First-principles data

CH$_{2}$CCHC(CH$_{2}$)O on Mo(111)
functional: rev-vdW-DF2
smallest bond length between C of the adsorbate and Mo of the surface: 2.21 angstrom
smallest bond length between O of the adsorbate and Mo of the surface: 2.12 angstrom
maximum C-C bond length within the adsorbate: 1.46 angstrom
d(C–O) in the adsorbate: 1.36 angstrom